DFT results

When C on Si's site next to a vacancy of Si in alpha-quartz SiO2 in P3221 (charge -3, spin 1/2, about C1 symmetry, nucleus: O with 1 Si at 1.58 Å, 2.26 Å from the atom with the most spin) is calculated with HSE06 hybrid DFT (remark: HSE06, which gave the structure, may spread the hole too far), the Fermi contact hyperfine coupling a_iso of ¹⁷O is -133 MHz, the ¹⁷O axial hyperfine parameter b with A∥ = a + 2b is -53.9 MHz, the e²qQ/h for ¹⁷O is -5.64 MHz, the η_EFG is 0.70, the spin density integrated over the atom's Voronoi cell is 0.345 electrons and the s contribution to the site's PAW-sphere spin magnetisation is 0.018 electrons.